Calculated properties

[rev-vdW-DF2//r2SCAN+rVV10] initially bare Ir(111), after adsorbing 5.2 I per nm², reaction HI(g) → I(surface) + 1/2 H2(g), 0.76 nm² cell (remark: r2SCAN+rVV10 missed its lab check): average ΔE of reaction over the coverage range from zero to the present coverage = -1.83 eV
[RPBE//r2SCAN+rVV10] originally bare AlN(10-10) in which 3.2 N per nm² were replaced by 3 F apiece, reaction N(surface) + 3/2 F2(g) → 3 F(surface) + 1/2 N2(g), 0.93 nm^2 surface supercell (remark: not checked against measurements): average ΔE of reaction over the coverage range from zero to the present coverage = -12.66 eV
[rev-vdW-DF2//r2SCAN+rVV10] Cl-adsorbed Al(110) (θ = 1.1 Cl/nm², initially adsorbate-free surface), reaction Cl(g) → Cl(surface), 0.90 nm^2 surface supercell (remark: r2SCAN+rVV10 missed its lab check): average ΔE of reaction over the coverage range from zero to the present coverage = -3.79 eV
[r2SCAN+rVV10] β-Si3N4(0001) with 6.0 F and 6.0 NH per nm², after replacing 1.3 N per nm² by 3 F each, reaction N(surface) + 3 HF(g) → 3 F(surface) + NH3(g), 1.50 nm² cell (remark: not checked against measurements; a rebuilt layer, which a real surface needn't reach): average ΔE of reaction over the coverage range from zero to the present coverage = -2.43 eV, average reaction energy from 0.7 per nm² to this coverage = -2.21 eV
[r2SCAN+rVV10] initially bare Si0.5Ge0.5(100), with buckled dimers (p(2×2)), after adsorbing 9.8 F per nm², reaction 1/2 F2(g) → F(surface), 1.23 nm^2 surface supercell (remark: this method missed its lab check on metals; a rebuilt layer, which a real surface needn't reach; one random arrangement of the alloy): average ΔE of reaction over the coverage range from zero to the present coverage = -4.52 eV, average reaction energy from 8.2 per nm² to this coverage = -4.45 eV
[r2SCAN+rVV10] Cl-adsorbed Si(100) (θ = 5.1 Cl/nm², clean starting surface: p(2×2), buckled dimers), reaction 1/2 Cl2(g) → Cl(surface), 1.18 nm^2 surface supercell (remark: this method missed its lab check on metals): average ΔE of reaction over the coverage range from zero to the present coverage = -2.84 eV, average reaction energy from 3.4 per nm² to this coverage = -2.87 eV
[r2SCAN+rVV10] OH-covered m-HfO2(-111) with 2.3 nm⁻² on-top and 2.3 nm⁻² bridge-bonded OH, after one-for-one Cl-for-OH exchange of 4.6 OH nm⁻², reaction OH(surface) + 1/2 Cl2(g) → Cl(surface) + 1/2 O2(g) + 1/2 H2(g), 1.31 nm^2 surface supercell (remark: not checked against measurements): average ΔE of reaction over the coverage range from zero to the present coverage = 1.23 eV
[rev-vdW-DF2//r2SCAN+rVV10] F-adsorbed Cu(111) (θ = 9.1 F/nm², initially adsorbate-free surface), reaction 1/2 F2(g) → F(surface), 0.66 nm^2 surface supercell (remark: r2SCAN+rVV10 missed its lab check): average ΔE of reaction over the coverage range from zero to the present coverage = -2.72 eV, average reaction energy from 6.1 per nm² to this coverage = -2.55 eV